Calculated properties

crystal	case	method	remark	result
HfI4(ads) on freestanding ML-MoS2	0.72 intact molecules per nm²	rev-vdW-DF2//r2SCAN+rVV10	not checked against measurements	adsorption energy (negative if bound) -0.55 eV
Si3H8 on hydroxylated α-Al2O3(0001) with 15.3 bridging OH per nm²	0.73 intact molecules per nm²	RPBE-D3//r2SCAN+rVV10	not checked against measurements	adsorption energy (negative if bound) -0.53 eV
SiH4 on θ = 0.5 ML O (threefold hollows, 2×1) on W(110)	0.88 intact molecules per nm²	RPA@PBEsol//r2SCAN+rVV10	not checked against measurements; at best metastable, as a reacted form is lower in r2SCAN+rVV10	adsorption energy (negative if bound) -0.26 eV
Hdmap adsorbed on Cu(111)	Hdmap: 1-dimethylamino-2-propanol	RPBE//rev-vdW-DF2	the same calculation in rev-vdW-DF2 missed its lab check	adsorption energy E_ads (negative = bound) 0.55 eV; ΔE_form (ref. CH4(g), H2O(g), NH3(g), H2(g)) 6.19 eV
AlBr(CH3CH(CH2)CH3)2 adsorbed on the mixed Al–Sc termination of Al3Sc(111)	-	RPBE//rev-vdW-DF2	the same calculation in rev-vdW-DF2 missed its lab check	adsorption energy E_ads (negative = bound) -0.30 eV; formation energy taking Al(s), HBr(g), CH4(g) and H2(g) as the reference states 4.94 eV
Mo(NMe2)4 adsorbed on Si(100)-(2×1), with one Cl on each dimer atom	0.85 intact molecules per nm²	HSE06-D3//r2SCAN+rVV10	not checked against measurements; the program warned about an electronic state; the gap nearly closes, so it's sensitive to the cell and method	adsorption energy (negative if bound) -0.87 eV
tBuCOOH adsorbed on 4H-SiC(0001), with one OH on each top Si atom	coverage 1.02 per nm², intact	ωB97M-V//r2SCAN+rVV10	not checked against measurements; an idealized termination	adsorption energy (negative if bound) -0.74 eV
H2* on Al/Ni-terminated NiAl(110) precovered with 8.5 Cl*/nm²	slab area 0.94 × 10⁻¹⁴ cm² per cell	rev-vdW-DF2	this method missed its lab check on clean surfaces	adsorption energy E_ads (negative = bound) -0.05 eV; E_ads − E_ads(clean surface), positive if weaker -0.01 eV
tBuOH adsorbed on fluorinated monoclinic HfO2(-111), with 18.3 F per nm²	0.76 intact molecules per nm²	rev-vdW-DF2//r2SCAN+rVV10	not checked against measurements; the surface is metastable, as it has a lower form; a bond of the surface opens	adsorption energy (negative if bound) -1.18 eV
N2H4 adsorbate on the clean (111) surface of iridium	0.98 intact molecules per nm²	rev-vdW-DF2	the same calculation in r2SCAN+rVV10 missed its lab check	adsorption energy (negative if bound) -1.64 eV
AlMe2Cl adsorbate on pristine InAs(110)	0.64 intact molecules per nm²	r2SCAN+rVV10	this method missed its lab check; counts from the monomer, though the vapour can be largely dimers	adsorption energy (negative if bound) -1.64 eV
H2O adsorbed on bare TiN(100)	coverage 0.86 per nm², intact	rev-vdW-DF2	the same calculation in r2SCAN+rVV10 missed its lab check	adsorption energy (negative if bound) -0.61 eV